Compound, Space group, Method, Result
FePaSi2O8, "I-4m2, no. 119", r2SCAN+U, Bader volume averaged over Fe sites 8.0 Å³; Bader volume averaged over Pa sites 14.1 Å³; Bader volume averaged over Si sites 2.8 Å³; Bader volume averaged over O sites 13.5 Å³
BaPt2BiSb, "P21/m, no. 11", r2SCAN+rVV10, absorption cross section per unit volume of a small sphere in water from 400 to 700 nm 22 μm²/μm³; absorption cross section per unit volume of a small sphere in water from 700 to 1350 nm 7.1 μm²/μm³